## CaV<sub>2</sub>In<sub>4</sub> [I4/mmm, No. 139], on the lattice of CaTi2In4
r2SCAN+rVV10 results
magnetic moment per atom: 0.65 μ_B/atom

## MnCo<sub>2</sub>Pt<sub>5</sub> [Cmmm, No. 65]
WC results
magnetic moment per atom: 1.02 μ_B/atom

## FeCo<sub>4</sub>Ni<sub>8</sub> [C2/m, No. 12], at 4 GPa
GGA-PBEsol results
magnetic moment per atom: 1.09 μ_B/atom

## Ti<sub>2</sub>Co<sub>3</sub>Al [P4/mmm, No. 123]
GGA-PBEsol results
magnetic moment per atom: 0.30 μ_B/atom

## Nb<sub>2</sub>VSe<sub>4</sub>Te<sub>2</sub> [P3m1, No. 156]
LDA results
magnetic moment per atom: 0.09 μ_B/atom

## Fe<sub>2</sub>Co<sub>3</sub>Ge [C2/m, No. 12]
GGA-PBEsol results
magnetic moment per atom: 1.52 μ_B/atom

## WTi<sub>2</sub>O<sub>6</sub> [C2, No. 5]
r²SCAN results
magnetic moment per atom: 0.22 μ_B/atom

## Cr4PdAlS8 [F-43m], spins up-up-down-down
LDA results
magnetic moment per atom: 0.00 μ_B/atom